## a (111) superlattice of perovskite SrTiO3 and SrSnO3, 3 and 1 cation planes in turn, stress-free, space group C2/m
r2SCAN+rVV10 results
remark: not checked against measurements
calculated band gap Eg: 2.84 eV

## reaction MoH(NH3)Cp2* → MoHCp2* + NH3* on Mo/N-terminated β-Mo2N(001)
harmonic transition-state theory on RPBE//rev-vdW-DF2 results
remark: the program warned about an electronic state
log10 kb (s⁻¹ per site, unit coverages) at 300 °C: 1.5

## elemental silicon in Fd-3m, cubic, substitutional Al on the Si site at the Lomer dislocation core, Burgers vector 1/2⟨110⟩, line along ⟨110⟩, glide plane (001), core structure: 5/7 ring, one defect per 15.4 Å of line
DFT (r2SCAN) results
remark: the crystal between the cell's cores is strongly sheared
dNN(Al) at the dislocation core, q = -1: 2.48 angstrom
Loewdin partial charge of the aluminum atom at the dislocation core, for overall defect charge -1: 0.06 e
distance from the dislocation core center to the most stable site, q = -1: 3.0 angstrom
excess Voronoi volume, in the undecorated dislocation core, of the lowest-energy site for defect charge -1: 20.7 %

## isolated Mn atom on defective free-standing ML 1H-WS2 (one V_S, upper S sublayer)
rev-vdW-DF2 on r2SCAN+rVV10 geometries results
remark: not checked against measurements; assumes that the spin changes freely
penetration barrier from above, relative to the landing site: 4.62 eV
ΔE‡ for upward passage through the sheet, relative to the landing site on the lower face: 2.24 eV

## m-HfO₂, Tc on the Hf site, net spin 0 μB at charge -3 and 1 μB at charge -4, in a metastable form at charge -3
DD-r2SCAN results
remark: one charge is never the lowest (negative U); a lower electronic state was found; such values missed their lab check
FWHM at 0 K of the luminescence from electron capture by a centre of charge -3: 0.50 eV

## the intermediate in the aqueous cleavage of the Si-C bond of Si(OH)3-CH2SiH3 (a cluster model of SiC or SiCO) by OH⁻, 3 further explicit waters, etchant at 1 mol/L, associative path; at this point: adduct
ωB97M-V/SMD//B3LYP-D4 results
Si–C(leaving group) Wiberg bond index: 0.72
q_IAO(central Si): 1.77 e
IAO partial charge of the leaving carbon atom: -1.11 e

## a-Ga-Zn-O (cation ratio Ga:Zn = 2:1), H atom (neighbours Zn at 1.77 Å (which has 4 O), Ga at 1.95 Å (4 O); nearest O at 2.10 and 2.25 Å) with the most spin in its sphere at an O vacancy holding two H (charge +1; as two H on metals; the missing O was bonded to 2 Ga and 2 Zn; nearest metals Ga at 2.2 Å, Zn at 2.4 Å, Ga at 2.4 Å, Zn at 2.6 Å and Ga at 3.6 Å)
LAK on r2SCAN geometries results
remark: a learned potential made the glass; this form is never the stable one in HSE06
integrated s spin density within the atom's PAW sphere: 0.222 electrons

## imidazole adsorbed on bare TiN(100), coverage 0.86 per nm², intact
vdW-DF2 results
remark: the same calculation in r2SCAN+rVV10 missed its lab check
E_ads (negative for stable adsorption): -0.96 eV

## gas-phase dissociative ionization e⁻ + GaMe2(OMe) → GaMe(OMe) + CH3⁺ + 2 e⁻
B2GP-PLYP-D3(BJ)//ωB97X-D3(BJ) results
remark: not checked against measurements
Eth (thermochemical, 0 K): 12.90 eV

## SiCl3/hydroxylated α-Al2O3(0001), bridging OH density 15.3 nm⁻², molecularly adsorbed at 0.73 per nm²
r2SCAN+rVV10 results
remark: a bond of the surface opens
Bader charge on the adsorbate (net, positive for electron loss): 0.03 e
vacuum level shift upon adsorption: 1.36 eV
adsorbate magnetic moment, Hirshfeld spin analysis, magnitude: 0.91 μ_B

## rutile cell of 12 TiO2 formula units with 2 Ti replaced with Gd and 1 O atom removed, minimum-energy configuration among those examined, symmetry P1, at zero applied stress
r2SCAN+rVV10 results
remark: not checked against measurements; the rutile cell is partly reconstructed; the rutile cell can't hold a distortion that may lower it
effective co-ordination number of titanium: 5.1
largest titanium shift from the ideal position: 0.42 angstrom
largest oxygen shift from the ideal position: 0.47 angstrom

## aluminium nitride in P63mc, hexagonal, H interstitial at the perfect 1/3⟨11-20⟩(0001) screw dislocation, Burgers vector 1/3⟨11-20⟩, line along ⟨11-20⟩, core structure: shuffle set, in the middle of a six-membered ring, one defect per 12.4 Å of line
HSE06 on r2SCAN geometries results
remark: not checked against measurements
thermodynamically stable defect charge state at the core, midgap Fermi level: 1 e
most stable charge state in the bulk with the Fermi level at mid-gap: 1 e
core-site defect level (+1/-1) above bulk Ev: 3.69 eV
ε(+1/-1) − E_VBM in the bulk: 3.24 eV

## gaseous Ni(allyl)(hfac), hfac: hexafluoroacetylacetonato
PBE0-D3(BJ) results
shortest Ni–C bond distance between the central atom and a ligand: 1.963 angstrom
maximum centre–ligand Ni–C bond distance: 1.977 angstrom
R(Ni-O), central atom-ligand: 1.874 angstrom
partial charge on the central Ni from IAO population analysis: 0.87 e
Bader charge of the central Ni atom: 0.81 e

## an extra Cd atom in amorphous SiO2, charge +1, Fermi level at mid-gap, mean over cells' lowest sites
r2SCAN+rVV10 on r2SCAN geometries results
remark: not checked against measurements; a learned potential made the glass
heat of solution relative to bulk Cd: 1.57 eV
solution energy relative to a free Cd atom: 0.24 eV

## amorphous Al2O3 between TiN(001) electrodes with 5.2 more O per nm², O atom (bonded to 5 Ti at 2.06 to 2.27 Å; 0.1 Å from the defect's centre; in the electrode's outer plane) at an N vacancy (in the electrode's outer plane) in a stack
LAK ΔSCF on r2SCAN geometries results
remark: atoms' shifts narrowly missed their lab check; one small model of the interface; the stack has a lower, rebuilt form; includes a wider rearrangement of the stack; atoms move off their sites; the shift's zero is unsure by a few tenths of an eV
O 1s core-level shift (CLS) referenced to the average binding energy 3 to 5.5 Å from the metal in amorphous Al2O3 with the defect absent: -0.15 eV

## Ga2O3 (amorphous), O atom (bonded to 3 Ga at 1.80 to 2.02 Å), defect-free, melt-quenched sample 3
LAK on r2SCAN geometries results
remark: such values missed their lab check; a learned potential made the glass
¹⁷O quadrupole coupling C_Q (eQV_zz/h): 4.85 MHz